Simulation summary

## a-In–Ga–Zn–O with cation ratio In:Ga:Zn = 1:3:6, O atom (bonded to 1 In, 1 Ga and 2 Zn; 3.30 Å from the defect) at an O vacancy holding one H (charge -1; as H on metal; the missing O was bonded to 1 Ga and 3 Zn; nearest metals Ga at 1.7 Å, Zn at 2.0 Å, Zn at 2.7 Å, Zn at 3.1 Å and Zn at 3.2 Å)
DFT-r2SCAN results
remark: not checked against measurements; a learned potential made the glass; it may ionize in a larger cell; metals trap two of the electrons, and in HSE06 such forms are almost never as stable as charge +1; without the cell's charged background, about 0.2 eV higher per unit of positive charge; with the core hole its sign may differ
initial-state O 1s core-level binding energy shift relative to the O average in the defect-free film: 0.15 eV
initial-state contribution to the O 1s binding energy shift, referenced to the same atom with no defect present: 0.20 eV

## gaseous MoO2Br⁺, cation of: bromodioxomolybdenum
ωB97M-V//ωB97X-D3(BJ) results
ground-state spin multiplicity (2S + 1): 1

## an adlayer of NO on Al/Rh-terminated RhAl(110), 1.01 nm² cell
RPBE//rev-vdW-DF2 results
remark: not checked against measurements; at best metastable in rev-vdW-DF2
average binding energy per adsorbate at 15.8 per nm², with negative meaning bound: -0.26 eV

## Ti at the Cu(111)/α-quartz SiO2(0001) coincidence interface with O-terminated SiO2, one solute atom per 0.66 nm², matched at 4:1 surface cells, rotated by 0°, SiO2 strained by 2.8% and 2.8%
RPBE results
remark: not checked against measurements; an idealized interface, with no sites tried inside the SiO2
segregation energy at the most stable site, relative to a substitutional site in bulk Cu (negative = favorable segregation): -3.04 eV

## Ba-substituted polar orthorhombic HfO2 with Ba on 3.12% of cation sites and 1.56% of the O sites vacant to compensate it, (001) film at -2% biaxial strain, one quasi-random Hf31BaO63 cell, lowest unconstrained path found for polarization reversal in 32 formula units
r2SCAN+rVV10 results
V/N_cation at the transition state: 32.60 Å^3
computed E_g (at the transition state): 4.55 eV

## p-OSG (SiCOH) with 2 CH3 per 3 Si (cell composition Si27C18O45H54), reaction Si-CH3 + H2 → Si-H + CH4 of one molecule with one Si-CH3 bond, at one 1.83 Å bond picked as typical, with the attacked Si bonded to 3 O and 1 C, and the leaving C to 3 H and 1 Si at angles of 110°, 110° and 112° to the bond
PBE0-D3(BJ) on r2SCAN+rVV10 geometries results
remark: the glass is a bond-switching model
computed Γ-point band gap of the cell before the molecule is introduced: 7.82 eV
computed E_g(Γ) of the cell in the reactant complex: 7.86 eV
computed electronic gap of the cell at k = 0 in the transition state (TS): 6.41 eV
computed Γ-point electronic gap of the cell in the reaction's final state: 7.87 eV

## free pair of neutral osmium and bismuth atoms, lowest electronic state found, head-on collision, by centre-of-mass energy
scalar-relativistic Hartree-Fock results
remark: not checked against measurements; lacks spin-orbit coupling, which matters here
r_min(E = 1 eV): 2.341 Å
r_min(E = 3 eV): 2.138 Å
r_min(E = 10 eV): 1.883 Å
r_min(E = 30 eV): 1.628 Å
r_min(E = 100 eV): 1.323 Å

## gas-phase ion-pair formation e⁻ + BCl2(Me-amd) → BCl2⁺ + Me-amd⁻ + e⁻, Me-amd: N,N'-dimethylacetamidinato
PBE0-D3(BJ)//ωB97X-D3(BJ) results
remark: not checked against measurements
thermodynamic threshold (T = 0 K): 11.12 eV

## Cl-precovered Mo(110) (8.9 × 10¹⁴ Cl cm⁻²): H2* → 2 H*, 1.12 nm² cell
r2SCAN+rVV10//rev-vdW-DF2 results
remark: the same calculation in rev-vdW-DF2 missed its lab check on clean surfaces' barriers; it binds differently on the clean surface
TS energy shift, covered minus clean surface, gas-referenced: 0.85 eV

## amorphous InGaZnO4 with one O atom replaced by N, at an O site originally bonded to Ga at 2.02 Å, In at 2.11 Å, In at 2.16 Å, In at 2.29 Å
DFT-HSE06 results
remark: a learned potential made the glass; not checked against measurements, and a related check on crystals missed; the RPA puts such levels lower in energy; one site in one model; includes a lasting rearrangement of the glass
E_CBM - E(+1/-1): 0.95 eV

## near-interface N dangling bond back-bonded to three Ga for SiO2 on polar Al0.25Ga0.75N faces, 0.9 Å into the Al0.25Ga0.75N from interface 2, the N face, (000-1), of Al0.25Ga0.75N against SiO2, total charge +1, reaction: N-H + H on an anion → bare N + H2
DFT-HSE06 results
remark: one path at one site in one model; a lower spin state wasn't relaxed; not checked against measurements
forward activation energy: 6.20 eV

## regular Al-O bond near the a-Al2O3/a-InGaZn4O7 interface, 2.9 Å into the amorphous Al2O3 from interface 1, total charge 0, reaction: Al-O + H2O → Al-OH + H-O
DFT-HSE06 results
remark: one path at one site in one model; the bonds that change differ from those named; more than one step, with one saddle converged; not checked against measurements
forward activation energy: 1.17 eV
reverse barrier: 0.79 eV